At the r2SCAN ΔSCF on r2SCAN+rVV10 geometries level, a surface Zr atom (bonded to 6 O, and to F of the adsorbate; 1.6 Å below the adsorbate-free surface's top heavy atom; one of 3 alike) beside reacted NF3 (split into NO (with O from the slab, with no bond to the surface) and 3 × F (on Zr)) on clean m-ZrO2(-111) (at a coverage of 0.75/nm²) (remark: its lab check passed, but had no case like this; its calibration, in a metal, may not carry over; other products may be lower; less sure for a transition metal in a compound) shows a core-level Zr 3d5/2 binding energy (from the vacuum level of the adsorbate-free surface, calibrated to one measured line) of 186.95 eV.